r²SCAN gives an O atom (bonded to 1 In, 1 Ga and 1 Zn; 3.42 Å from the defect) at an O vacancy (charge +2; the missing O was bonded to 2 In and 1 Ga; nearest metals In at 2.2 Å, Ga at 2.3 Å, In at 2.4 Å, In at 3.3 Å and Ga at 3.6 Å) in amorphous InGaZnO4 with a low mass density of 5.53 g cm⁻³ (remark: such values missed their lab check; a learned potential made the glass) a quadrupole coupling C_Q of ¹⁷O of 5.53 MHz and a field-gradient asymmetry η of 0.64.
rev-vdW-DF2//r2SCAN+rVV10 gives pentakis(dimethylamido)tantalum adsorbed on a full inhibitor layer of bis(dimethylamino)dimethylsilane (bound by SiMe2(NMe2)2 → SiC6H17N2* + ½ H2; 1.9 per nm²), less one molecule per cell, on clean ruthenium (0001) surface (1.57 nm² surface unit cell) (remark: not checked against measurements) a molecular adsorption energy (negative if bound) of -1.04 eV.
ωB97M-V//r2SCAN+rVV10 predicts that Mo(CO)6 adsorbed on a full inhibitor layer of methanesulfonic acid (bound by MeSO3H + NH2* → CH3SO3* + NH3; 3.4 per nm²), less one molecule per cell, on amorphous Si3N4 film surface with NH2 and NH site densities of 4.3 and 4.3 nm⁻², respectively (1.16 nm² surface unit cell) (remark: not checked against measurements; one patch of a glass that a learned potential made; the slab has a lower form) has a molecular adsorption energy (negative if bound) of -0.76 eV.
LDA on r2SCAN geometries predicts that slip by 1/3[-12-10] on (10-10) in Re in P63/mmc (remark: not checked against measurements) has a unstable stacking fault energy (relaxed only along the normal) of 1041 mJ/m².
rev-vdW-DF2//r2SCAN+rVV10 gives SiMe2(NMe2)2 adsorbed on amorphous SiO2 with 2.1 OSiMe3 and 2.1 OH per nm² (molecularly adsorbed at 0.69 per nm²) (remark: not checked against measurements; one small patch, and a learned potential made the glass; the surface is metastable, as it has a lower form) an adsorption energy (negative if bound) of -0.65 eV.
optB88-vdW//rev-vdW-DF2 gives Cp adsorbed on Al/Ni-terminated NiAl(110) precovered with 2.1 I per nm² (0.94 nm² cell) (remark: the same calculation in rev-vdW-DF2 missed its lab check on clean surfaces) a formation energy (against CH4(g) and H2(g)) of 5.30 eV and a change in adsorption energy from the clean surface (positive if weaker) of -0.17 eV.
one-shot HSE06 on r2SCAN+rVV10 orbitals and geometries gives a freestanding (10-10)-oriented film of wurtzite ZnO (P63mc, 6 cation layers thick) (2×1 lateral cell, bare surfaces) (remark: not checked against measurements) a surface energy (mean of both faces) of 1.01 J/m² and an energy relative to the bulk wurtzite (P63mc) phase of 176.3 meV per cation.
ωB97M-V//PBE0-D3(BJ) gives the gas-phase reaction SeMeF → SeMe + F a bond dissociation enthalpy at 298 K of 336.8 kJ/mol, a Gibbs energy of reaction at 298 K and 1 bar of 301 kJ/mol, a Gibbs energy of reaction at 500 K and 1 bar of 276 kJ/mol and a Gibbs energy of reaction at 700 K and 1 bar of 251 kJ/mol.
r2SCAN+rVV10 on rescaled r2SCAN geometries predicts that N at a vacancy trap on the Cu sublattice of copper dialuminide in I4/mcm (nitrogen absorbed from gaseous N2 at a site bordered by 4 Al, counting the cost of creating the vacancy by moving one Cu to its elemental phase) (remark: not checked against measurements) has a solution energy (without zero-point energy) of -0.63 eV and a solution energy (with zero-point energy from r2SCAN) of -0.61 eV.
ωB97M-V//ωB97X-D3(BJ) predicts that the gas-phase dissociation InOBr⁺ (rearranged) → InO + Br⁺ (remark: not checked against measurements) has a dissociation energy at 0 K of 5.70 eV.
r2SCAN+rVV10 predicts that a top Ga atom (originally bonded to 3 N and 3 F) carrying 3 Cl (the surface has 3 F fewer) on GaN(0001), with three F for every four top Ga atoms (surface unit cell of 1.40 nm²) (remark: a state may be metastable; the polar slab has an unscreened field) has a Bader charge of the Ga atom of 1.70 e, a total Bader charge of the ligands of -1.76 e, an outward displacement of the Ga atom of -0.11 Å, a length of the Ga atom's shortest bond to the surface of 1.93 Å and a number of the Ga atom's remaining bonds to the surface of 3.
DD-PBE0 gives one N atom replacing one O atom in amorphous In-Ga-Zn oxide (In:Ga:Zn atomic ratio 1:2:1) (remark: a learned potential made the glass; not checked against measurements, and a related check on crystals missed; a single hole may be bound too weakly) a standard deviation over sites of the effective correlation energy U of 0.85 eV.
r2SCAN+rVV10//rev-vdW-DF2 predicts that cyclo[CH(CH3)CH2CH2CH2CH2](ads) on HfN(100), Hf/N-terminated (remark: the same calculation in rev-vdW-DF2 missed its lab check; the program warned about an electronic state) has an adsorption energy (negative if bound) of -0.70 eV and a formation energy (against CH4(g) and H2(g)) of 3.85 eV.
r2SCAN+rVV10 gives ZrO2:Ti (Pca2₁, Ti on 6.25% of cation sites) (epitaxially strained to the (111) plane of the polar phase at 0% biaxial strain, in its own lowest-energy orientation, single Zr30Ti2O64 SQS) (remark: not checked against measurements) a shortest edge of the pseudocubic cell of 5.037 Å, a middle edge of the pseudocubic cell of 5.064 Å and a longest edge of the pseudocubic cell of 5.267 Å.
LAK on r2SCAN geometries predicts that a metal with a share of the trapped electrons at an O vacancy (charge 0) in a-In–Ga–Zn–O with cation ratio In:Ga:Zn = 1:3:6 (remark: such values missed their lab check; a learned potential made the glass; some sites may ionize in a larger cell; some sites include a lasting rearrangement of the glass) has a size of the quadrupole coupling C_Q of ⁷¹Ga (mean over 19 sites where that is Ga) of 22.2 MHz, a size of the quadrupole coupling C_Q of ⁷¹Ga (lowest of 19 sites where that is Ga) of 5.3 MHz, a size of the quadrupole coupling C_Q of ⁷¹Ga (highest of 19 sites where that is Ga) of 56.4 MHz and a scatter (1σ) of the size of the quadrupole coupling C_Q of ⁷¹Ga (over 19 sites where that is Ga) of 10.9 MHz.
r2SCAN+rVV10 gives a slab model of the tetragonal ZrO2 (112) surface (P42/nmc, free-standing, 8 cation layers) (indices referred to a 3.6 × 3.6 × 5.2 Å cell, 3 O adsorbed as peroxide per 37 Å² surface cell on each side) (remark: not checked against measurements) a surface energy (mean of both faces, relative to the crystal and free O2 at 0 K) of 2.23 J/m², an energy relative to the bulk monoclinic (P21/c) phase and free O2 at 0 K of 704.3 meV per cation, an energy of the crystal that it was cut from relative to the bulk monoclinic (P21/c) phase of 60.9 meV per cation, an energy change from the bare film (per O added as a peroxide, taking up O2, negative if favorable) of 0.222 eV, a magnitude of the difference between its faces' vacuum levels of 0.00 eV and a change in ionisation energy from the bare film (from the bulk band edge, mean of both faces) of 2.45 eV.
HSE gives gadolinium on the germanium site in zinc-blende Ge0.5Si0.5 a distance from the Gd atom to its nearest neighbour, Si (charge +1) of 2.72 Å, a displacement of the Gd atom from the lattice site (charge +1) of 1.16 Å, a distance from the Gd atom to its nearest neighbour, Si (charge 0) of 2.72 Å, a displacement of the Gd atom from the lattice site (charge 0) of 1.11 Å, a distance from the Gd atom to its nearest neighbour, Si (charge -1) of 2.74 Å and a displacement of the Gd atom from the lattice site (charge -1) of 1.09 Å.
PBEsol (partly with r2SCAN force constants) + T-matrix and Boltzmann transport predicts that C on In's site in bixbyite In2O3 in Ia-3 (C2-symmetric In site, charge +1, C relaxed off the site, like an interstitial beside a vacancy, no free-carrier scattering, 1e20 defects/cm³) (remark: the same calculation in r2SCAN missed its lab check on dopants that give free carriers; rough, as an atom is too loosely held to be harmonic) has a mean phonon-defect scattering rate from the mass change alone (0.5 THz) of 0.013 ns⁻¹, a mean phonon-defect scattering rate from the mass change alone (1 THz) of 0.20 ns⁻¹, a mean phonon-defect scattering rate from the mass change alone (1.5 THz) of 0.90 ns⁻¹, a mean phonon-defect scattering rate from the mass change alone (2 THz) of 2.6 ns⁻¹, a mean phonon-defect scattering rate from the mass change alone (3 THz) of 11 ns⁻¹ and a mean phonon-defect scattering rate from the mass change alone (4 THz) of 34 ns⁻¹.
ωB97X-D3(BJ) gives gaseous In(OSiH3) (name: (siloxo)indium) a zero-point energy of 0.771 eV and a highest harmonic wavenumber of 2216 cm-1.
HSE predicts that an interstitial H atom near the interface of a SiO2 layer on Si(110) (0.2 Å into the Si from interface 1, bonded to 1 Si at charge +1, bonded to 1 Si at charge -1) (remark: one site in one model) has a net spin moment (charge state 0) of 1 μB, a length of the H atom's shortest bond, to Si (charge state 0) of 1.48 Å, an intrinsic atomic orbital (IAO) charge of the H atom (charge state 0) of -0.15 e and a largest Hirshfeld spin of one atom, on Si (charge state 0) of 0.40 μB.
r2SCAN+rVV10 on rescaled rev-vdW-DF2 geometries gives outward diffusion of F at the stepped Mo(321) surface (1.8 F atoms/nm², from its most stable site 2.15 to 4.3 Å deep to that up to 2.15 Å deep) (remark: not checked against measurements) an overall barrier (without zero-point energy) of 0.21 eV.
HSE06 at r2SCAN's lattice gives the boron–hydrogen complex (B_C–H_i) in 4H-silicon carbide (4H, q = 0, Cs symmetry) a bond length H-B (at the defect) of 1.186 Å.
r²SCAN gives vacancy-mediated manganese diffusion on the aluminum sublattice in fcc aluminum (path: the lowest for long-range travel) a migration barrier of 1.20 eV.
HSE06 ΔSCF on r2SCAN geometries predicts that an O atom (of a hydroxyl; neighbours In at 2.19 Å (which has 6 O), In at 2.19 Å (7 O), In at 2.40 Å (6 O); H at 0.971 Å; 0.97 Å from the defect) at interstitial H (charge -1; as a hydroxyl; nearest metals Ga at 2.4 Å, In at 2.4 Å, Zn at 2.6 Å, In at 2.8 Å and In at 3.1 Å) in a-In–Ga–Zn–O with cation ratio In:Ga:Zn = 10:1:1 (remark: a learned potential made the glass; metals trap two of the electrons, and in HSE06 such forms are almost never as stable as charge +1; includes a lasting rearrangement of the glass; without the cell's charged background, about 0.2 eV higher per unit of positive charge) has a core-level O 1s binding-energy shift (relative to its element's mean in the defect-free film) of 1.34 eV.